DFT results

B1 ScN by DFT-LDA → DOS within ~0.4 eV of E_F 0.040 states/eV per atom
CaCuP (P6₃/mmc), silicon substituting for phosphorus, substituted fraction x = 1/8 by r2SCAN meta-GGA (remark: doubtful) → DOS within ~0.4 eV of E_F 0.117 states/eV per atom
HfTe₂ (P3̄m1), chlorine substituting for tellurium, substituted fraction x = 1/18 by PBE+D3(BJ) → DOS within ~0.4 eV of E_F 0.302 states/eV per atom
V2CN (P4/mmm), B substituting for C, 12.5% B by DFT-LDA → DOS within ~0.4 eV of E_F 0.660 states/eV per atom
TiMoSi (Ima2), tantalum substituting for molybdenum, x_Ta = 25% by r2SCAN+rVV10 → DOS within ~0.4 eV of E_F 0.659 states/eV per atom
Sn₂Ge₃ (Cm) by DFT (PBEsol) → DOS within ~0.4 eV of E_F 0.100 states/eV per atom
HfZrNbN₃ (I4mm), neutral antisite niobium on the hafnium sublattice, 30 atoms/cell by DFT (PBEsol) → DOS within ~0.4 eV of E_F 0.348 states/eV per atom
Ni4GeSi3 (R3), Fe substituting for Ni (next to 1 Ge, 6 Ni and 6 Si), 6.25% Fe by MS2 → DOS within ~0.4 eV of E_F 0.365 states/eV per atom
TaPbS₂ (P6₃/mmc), oxygen substituting for sulfur, x_O = 25% by DFT-LDA → DOS within ~0.4 eV of E_F 0.291 states/eV per atom
Sn3GeTe4Se4, sheet by DFT (PBEsol) → DOS within ~0.4 eV of E_F 0.447 states/eV per atom
NaAgSn (P6₃/mmc), indium substituting for tin, substituted fraction x = 1/12 by PBE+D3(BJ) → DOS within ~0.4 eV of E_F 0.367 states/eV per atom
CuZn (R3̄m) by MS2 → DOS within ~0.4 eV of E_F 0.244 states/eV per atom
Co₂ZrSi₂ (Fmmm), neutral vacant zirconium site, -1% biaxial strain in the (110) plane of the ordered structure, 25-atom supercell by DFT (PBE) → DOS within ~0.4 eV of E_F 0.566 states/eV per atom
WSiC2 (P63mc) by MS2 → DOS within ~0.4 eV of E_F 0.433 states/eV per atom
Hf5ZrN6 (C2/m), neutral Hf vacancy (site 2 of 3), 36-atom cell by DFT (PBEsol) → DOS within ~0.4 eV of E_F 0.269 states/eV per atom
A15 Mo₃Ge by DFT (PBEsol) → DOS within ~0.4 eV of E_F 0.508 states/eV per atom
Ga₄Al₂N₃P₃ (Cm) by revTPSS (remark: doubtful) → DOS within ~0.4 eV of E_F 0.024 states/eV per atom
ZrTiSi₄ (F222), tantalum substituting for zirconium, substituted fraction x = 1/6 by DFT-LDA → DOS within ~0.4 eV of E_F 0.336 states/eV per atom
HfZrC (Pmn2₁) by DFT (PBE) → DOS within ~0.4 eV of E_F 0.641 states/eV per atom
MgCoNi₂C (P4/mmm) by DFT (PBEsol) → DOS within ~0.4 eV of E_F 0.644 states/eV per atom
HfSn₃Se₈ (P2/m), tellurium substituting for selenium (site 3 of 4), substituted fraction x = 1/16 by LAK → DOS within ~0.4 eV of E_F 0.061 states/eV per atom
TiVSi₄ (P2₁/m), molybdenum substituting for vanadium, substituted fraction x = 1/4 by DFT (PBE) → DOS within ~0.4 eV of E_F 0.497 states/eV per atom
Hf₂ZrWO₈ (P4̄m2) by DFT (PBEsol) → DOS within ~0.4 eV of E_F 0.312 states/eV per atom, ΔE_mix vs. P4̄m2 Hf₃WO₈ and P4̄m2 Zr₃WO₈ 1.266 meV atom⁻¹
HfTiV2Si8 (Cm) by DFT (PBEsol) → DOS within ~0.4 eV of E_F 0.514 states/eV per atom
HfZr₃CN₃ (Pmmm) by DFT (PBE) → DOS within ~0.4 eV of E_F 0.293 states/eV per atom
Hf₂SSe₂Te (P3m1), neutral vacant hafnium site (next to 3 Se and 3 Te), 24 atoms/cell by DFT-LDA (remark: doubtful) → DOS within ~0.4 eV of E_F 0.230 states/eV per atom
Ag by DFT (PBEsol) (remark: doubtful: the k-mesh, or the interpolation on it, may be too coarse) → DOS within ~0.4 eV of E_F 0.310 states/eV per atom
C15 ScAl2 (Fd-3m), neutral Al vacancy, 24-atom cell by DFT (PBEsol) (remark: doubtful) → DOS within ~0.4 eV of E_F 0.706 states/eV per atom
Ag₅SnPbO₆ (P312), neutral lead interstitial, 26 atoms/cell by DFT-LDA → DOS within ~0.4 eV of E_F 0.129 states/eV per atom
pyrite-type SiP₂ by DFT (PBEsol) → DOS within ~0.4 eV of E_F 0.138 states/eV per atom
SnMoS₂Se₂ (P3m1), neutral vacant molybdenum site (site 2 of 2), 36 atoms/cell by r2SCAN+rVV10 → DOS within ~0.4 eV of E_F 0.309 states/eV per atom
NbW₂CN₂ (P6̄m2), neutral vacant tungsten site, 24 atoms/cell by DFT-LDA → DOS within ~0.4 eV of E_F 0.240 states/eV per atom